Calculated properties

wolframite-type scandium orthotantalate in #13, -1.2% uniaxial strain along [010] / SCAN (remark: doubtful) / mean electron effective mass: 2.14 electron masses
TiTaO4 in #119 / DFT (PBEsol) / density of states within about 0.2 eV of the Fermi level: 0.659 states/eV per atom / spin polarisation near the Fermi level: 78.04 % / largest spin moment on one atom: 0.557 μB
Pb2Hf2ZrO8 in #12, at 5 GPa / HSE06+BSE / reflectance at 589 nm: 16.31 % / refractive index at 589 nm: 2.355
Ta2W4Mo in #166, +1.2% uniaxial strain along [0001] / DFT (r2SCAN) / volume: 16 Å³ per atom
C10H12N2O8S2 in #2, at 2 GPa / r2SCAN+rVV10 (remark: doubtful: the cell isn't fully relaxed) / calculated smallest direct gap: 3.905 eV
CeNi in #63 / DFT (PBEsol) / volume: 19 Å³ per atom
Fe5Pt2PdNi2 in #123, -1.2% biaxial strain in the (100) plane / DFT (PBEsol) / lattice constant c: 17.78 Å / density: 12.18 g/cm³ / mean distance to the nearest neighbour: 2.515 Å / shortest distance from Fe to its first shell of neighbours: 2.461 Å / longest distance from Fe to its first shell of neighbours: 2.643 Å / strain normal to the (100) plane: 0.819 %
Heusler Ni2CuSn, +3% shear strain between [110] and [001] / DFT (r2SCAN) / density of states within about 0.2 eV of the Fermi level: 0.519 states/eV per atom / mean Fermi velocity: 6.435 10⁵ m/s / energy relative to the unstrained cell: 3.519 meV/atom / shear stress: 2.936 GPa
CdI2-type iron dibromide, spins up-up-down / v2-sregTM / density of states within about 0.4 eV of the Fermi level: 0.879 states/eV per atom / spin polarisation near the Fermi level: -29.87 % / largest spin moment on one atom: 3.501 μB [expt.: FeBr2 (P-3m1): ordered moment = 4.2 μB (for Fe, 4.2 K)]
C3H5N3O8 in #36, -1.5% biaxial strain in the (001) plane, other dimensions held / rVV10 / calculated smallest direct gap: 3.451 eV
nickel digermanide in #64, +2.25% shear strain between [100] and [010] / DFT (r2SCAN) / density of states within about 0.4 eV of the Fermi level: 0.353 states/eV per atom / energy relative to the unstrained cell: 0.846 meV/atom / shear stress: 0.813 GPa
Ag3InGa2Se6 in #12, +1.5% uniaxial strain along [100] / DFT (r2SCAN) (remark: doubtful: the cells may differ in a second way, such as a distortion that only some of them made, so their differences needn't come from the stated change) / lattice constant b: 11.43 Å / lattice constant c: 6.902 Å / mean distance to the nearest neighbour: 2.634 Å / shortest distance from Ag to its first shell of neighbours: 2.646 Å / longest distance from Ag to its first shell of neighbours: 2.991 Å / mean transverse strain: -0.253 %
RbLi2CrO4 in #121, spins alternating (101) planes / DFT (PBEsol) / volume: 13 Å³ per atom
La2YIn3S6 in #12 / HSE12 / calculated smallest direct gap: 2.465 eV
CuSnZn2O4 in #25 / hybrid DFT (HSE06) / largest spin moment on one atom: 0.756 μB
W4SiC in #124 / PET-MAD-S 1.6 (machine-learned potential) / shear modulus (Hill average): 128.9 GPa / Young's modulus (Hill average): 334.9 GPa / Poisson's ratio (Hill average): 0.299 / longitudinal speed of sound in a polycrystal: 5.260 km/s / transverse speed of sound in a polycrystal: 2.816 km/s / elastic Debye temperature: 396.1 K
Cu6SnMoS8 in F-43m, +3.6% shear strain between [110] and [001] / MACE-MPA-0 (machine-learned potential) / energy relative to the unstrained cell: 2.185 meV/atom / shear stress: 0.966 GPa
ScSbSe3 in P21/m, -0.8% biaxial strain in the (001) plane / HSE06+D3 / longest distance from Sc to its first shell of neighbours: 2.804 Å / strain normal to the (001) plane: 0.614 %
Ca3HfZrO7 in #107 / DFT (r2SCAN) / formation energy: -3.5 eV per atom
BaCaSbBr in #166 / DD-r2SCANH / calculated smallest direct gap: 3.189 eV
Zr2MnPt9 in #123 / SevenNet-l3i5 (machine-learned potential) / volume: 16 Å³ per atom
C10H10F6IN2P in C2/m, -1.5% biaxial strain in the (100) plane, other dimensions held / HSE06+D3(BJ) / calculated smallest direct gap: 4.674 eV
KH2PO3S in Cm, +3% biaxial strain in the (001) plane, other dimensions held / DFT (PBEsol) / static dielectric constant: 7
CoAuCu4Sn6 in P-3m1, at 20 GPa / M06-SX / calculated band gap: 0.0 eV
Ba2MnSeO6 in P4/mmm / MACE-MPA-0 (machine-learned potential) (remark: not the ground state) / elastic constant C44: 74.70 GPa / Poisson's ratio (Hill average): 0.233 / longitudinal speed of sound in a polycrystal: 5.697 km/s / transverse speed of sound in a polycrystal: 3.362 km/s / elastic Debye temperature: 463.4 K
FeAl5 in #189, spins alternating (10-11) planes / DFT (PBEsol) / calculated band gap: 0.0 eV
BaAu2Si in P63/mmc / TM (remark: doubtful: the average over energy may be far from the value at the Fermi level itself, and can even change the other way) / density of states within about 0.2 eV of the Fermi level: 0.439 states/eV per atom
BaMg2LaMn in #123 / BEEF-vdW / net magnetic moment: 0.4 μB per atom
MgZnBiSbN4 in #7, +2% biaxial strain in the (001) plane / DFT (r2SCAN) / onset of strong absorption (10 per μm): 1.947 eV / reflectance at 589 nm: 39.94 % / refractive index at 589 nm: 3.900 / extinction coefficient at 589 nm: 1.401 / refractive index at 193 nm: 2.074 / extinction coefficient at 193 nm: 1.466
TaNb3S8 in #44 / SCAN+rVV10 / density of states within about 0.4 eV of the Fermi level: 0.646 states/eV per atom
Sc2BiSbO6 in #146 / AM05 / calculated smallest direct gap: 3.250 eV
InAl4PSb4 in I-4, at 1.5 GPa / hybrid DFT (HSE06) / volume: 28 Å³ per atom